Computed values

We ran DFT-r2SCAN on TiCo2Al2 [R3m] (-2% axial strain in the [0001] direction) and found that its density of states within about 0.2 eV of the Fermi level is 0.840 states/eV per atom, its spin polarisation near the Fermi level is -35.43 % and its largest spin moment on one atom is 1.026 μB.
We ran PBEsol+D3(BJ) on C6H2B2Cl2O4 [P-1] (pressurized to 1 GPa) (remark: doubtful) and found that its electron effective mass is 1.76 m_e.
When MgPd4Au4 [I4/mmm] is calculated with DFT-r2SCAN, the calculated band gap is 0.0 eV.
When Y9In3O2 [P-3m1] ([11-20]–[1-100] shear strain: +1.8%) is calculated with MACE-MPA-0 (machine-learned potential), the energy relative to the unstrained cell is 0.950 meV/atom and the shear stress is 0.692 GPa.
We ran RPA@r2SCAN on strontium hexaboride [Pm-3m] and found that its formation energy is -0.5 eV/atom. When it is measured, the formation enthalpy is -50.4 kcal/mol (298 K).
When GaB3N2Sb2 [Pm] is calculated with MVS, the density of states within about 0.2 eV of the Fermi level is 0.233 states/eV per atom.
We ran DFT-HSE06 on Ba2SrTlO [P4/mmm] (remark: without LO-TO splitting) and found that its highest zone-center phonon is 240 cm-1.
When Hf5Cd4Al [P4/mmm] (+1% biaxial strain in the (001) plane) is calculated with DFT-HSE06, the volume is 21 Å³/atom.
When Ru3Pt2PdNi6 [Pmm2] (on the lattice of Fe3Pt2PdNi6) is calculated with DFT-PBEsol, the density of states within about 0.4 eV of the Fermi level is 1.593 states/eV per atom.
When SrZrSb [I4/mmm] (ε_biax = +1.2% in the (001) plane) is calculated with DFT (LDA), the density of states within about 0.2 eV of the Fermi level is 0.906 states/eV per atom and the mean in-plane stress, positive in tension is 1.323 GPa.
We ran SevenNet-l3i5 (machine-learned potential) on Y8Au [P-62m] and found that its shear modulus (Hill average) is 12.70 GPa, its Young's modulus (Hill average) is 34.75 GPa, its elastic constant C11 is 61.34 GPa, its elastic constant C12 is 37.72 GPa, its elastic constant C13 is 34.04 GPa and its elastic constant C33 is 61.81 GPa.
We ran PET-OMat-S (machine-learned potential) on Pt2In [P63/mmc] (at 10 GPa) and found that its volume is 16 Å³/atom.
When C12H16Cl2AgN4O8 [P-1] is calculated with DFT (LDA), the density of states within about 0.4 eV of the Fermi level is 0.066 states/eV per atom.
When Ba2RuHgN [P4/mmm] is calculated with r2SCAN+SOC, the formation energy is -0.5 eV/atom.
We ran PET-OMAD-S (machine-learned potential) on Hf5TiRh8In2 [P2/m] (ε_biax = -2.4% in the (100) plane) and found that its volume is 16 Å³/atom.
When CsScH2P2O8 [P2_1/c] ([100] axis strained by +4.5%, remaining dimensions unchanged) is calculated with DFT-r2SCAN, the static dielectric constant is 9.